| compound | space group | case | method | remark | result | experiment |
|---|---|---|---|---|---|---|
| (112̄0)-oriented BaPtSb surface | #187 | film 6.8 angstroms in thickness | PBEsol | - | specific surface energy 0.86 J m⁻² | - |
| MgZnO2 | R3m | (11-20) surface, 6.5 Å film | PBE | - | electron affinity 3.67 eV | - |
| Sc₂AuGaTe₅ | #156 | neutral Au self-interstitial, supercell of 36 atoms | PBE | - | electronic density of states near the Fermi level (within about 0.4 eV) 0.329 states/eV per atom | - |
| KSnAs | - | (101̄0)-oriented film, ~7 Å thick | PBE0@PBE | - | calculated lowest direct bandgap 1.735 eV | - |
| alpha-tin monoxide | - | free-standing 2D crystal, 3L | rev-vdW-DF2 | - | valence band maximum below the vacuum level 4.54 eV | SnO (P4/nmm): ionisation energy 4.65 eV (film, p-type, measured in air, photoelectron spectroscopy in air) |
| Al3Ga3AsP5 | Cm | - | PBEsol | doubtful | CBM effective mass 0.35 m0 | - |
| Bi₂Sb₂SeTe₅ | #12 | - | SevenNet-0+D3(BJ) (machine-learned potential) | - | ΔH_f -0.23 eV per atom | - |
| (112̄0)-oriented Li₄Cu₂AgAl surface | #166 | film 6.4 angstroms in thickness | PBEsol | - | avg. NN distance r_NN 2.484 angstrom; vertical distance between the film's topmost and bottommost nuclei 4.868 angstrom; shortest interatomic distance 2.322 angstrom | - |
| AuAg₃Cu₈Sn₄ | #8 | Ag-site Cd (next to 1 Ag, 7 Cu and 4 Sn), substitution level 1/6 | PBE | - | electronic density of states near the Fermi level (within about 0.4 eV) 0.296 states/eV per atom | - |
| LaAlO3 | I4/mcm | Ge substituting for Al, 1 in 8 | revPBE | doubtful: it includes the strain energy of another functional's geometry | substitution energy E_sub 6.70 eV | - |
| carbon dioxide (CO₂) | #152 | C-site B, substitution level 1/9 | PBEsol | - | unit-cell edge length a 4.084 angstrom; length of lattice vector c 4.606 angstrom; mean dopant–neighbour distance over the 4 closest atoms 1.460 angstrom; ΔV/V (per-atom volumes) 2.322 % | - |
| Cd₂HgCl₆ | #12 | free-standing 2D crystal, 1L | HSE06@PBE | - | valence band maximum below the vacuum level 8.65 eV | - |
| SnSeS | #10 | - | rVV10 | - | cell volume per atom 25.3 Å3/atom | - |
| ordered SnS₀.₅Se₀.₅ | #11 | free-standing 2D crystal, 1L | rev-vdW-DF2 | - | harmonic mean of the directional hole effective masses 0.295 m0 | - |
| ordered GaAs₀.₈Sb₀.₂ | #44 | - | PBE | doubtful: it includes the strain energy of another functional's geometry | ΔH_f -0.29 eV per atom | - |
| HfZrTi2Mo2N6 | Pm | - | MACE-MPA-0 (machine-learned potential) | - | bulk modulus 244 GPa | - |